First-principles data

Hf6GaP2 (space group P-62m); HISS; calculated energy band gap: 0.00 eV